DFT results

Rb<sub>3</sub>Ca<sub>2</sub>PaS<sub>6</sub> [C2/m] by r2SCAN+rVV10 => occupied S 3p band centre relative to the VBM -1.01 eV
ordered Sb<sub>2</sub>Se<sub>2.625</sub>S<sub>0.375</sub> [P-1] by r2SCAN+rVV10 => occupied S 3p band centre relative to the VBM -2.78 eV
As<sub>2</sub>Te<sub>2</sub>S [R-3m] by r2SCAN+rVV10 => occupied Te 5p band centre relative to the VBM -2.71 eV, occupation n_3p per S atom 4.5, occupied S 3p band centre relative to the VBM -3.05 eV
Ba<sub>2</sub>CaIn<sub>2</sub>P<sub>4</sub> [C2/m] by r2SCAN+rVV10 => occupied P 3p band centre relative to the VBM -2.08 eV
TlPd2S3 [P-3m1] by DFT (r2SCAN) => occupied S 3p band centre relative to the VBM -3.14 eV
Bi<sub>4</sub>FeS<sub>7</sub> [C2/m] by DFT (r2SCAN) => occupied S 3p band centre relative to the VBM -3.16 eV
RbAg<sub>2</sub>TaCl<sub>8</sub> [P-1] by r2SCAN+rVV10 => occupied Cl 3p band centre relative to the VBM -3.25 eV
CsGaCl<sub>3</sub> [P-1] by r2SCAN+rVV10 => occupied Cl 3p band centre relative to the VBM -2.06 eV
BiCuNiS3 [P212121] by DFT (r2SCAN) => occupied Ni 3d band centre relative to the VBM -1.91 eV, occupation n_3p per S atom 4.7, occupied S 3p band centre relative to the VBM -3.86 eV
CsKSnTeSe<sub>2</sub> [P-1] by r2SCAN+rVV10 => occupied Se 4p band centre relative to the VBM -1.12 eV
GaGeS [R-3m] by r2SCAN+rVV10 => occupied Ge 4p band centre relative to the VBM -3.67 eV, occupation n_3p per S atom 4.5, occupied S 3p band centre relative to the VBM -4.23 eV
TlCuZrTe<sub>2</sub>Se [Cmcm] by r2SCAN+rVV10 => occupied Se 4p band centre relative to the VBM -3.71 eV
KHgPS<sub>4</sub> [P2<sub>1</sub>/m] by r2SCAN+rVV10 => occupied S 3p band centre relative to the VBM -2.35 eV
CsUCl<sub>4</sub> [C2/c] by r2SCAN+U => occupied Cl 3p band centre relative to the VBM -3.59 eV
Rb<sub>2</sub>NaGeBr<sub>5</sub> [Cmc2<sub>1</sub>] by r2SCAN+rVV10 => occupied Br 4p band centre relative to the VBM -2.23 eV
GeSeCl<sub>2</sub> [Pnna] by r2SCAN+rVV10 => occupied Cl 3p band centre relative to the VBM -2.56 eV